DFT results

MACE-MPA-0 (machine-learned potential) gives the (111) surface of diruthenium phosphide (Fm$\bar{3}$m, No. 225) (9.5 Å film) a surface formation energy of 1.7 J/m².
vdW-DF-C09 gives the (10$\bar{1}$0) surface of L11 NiCu (3.6 Å film) (remark: doubtful: it includes the strain energy of another functional's geometry) a surface formation energy of 2.8 J/m².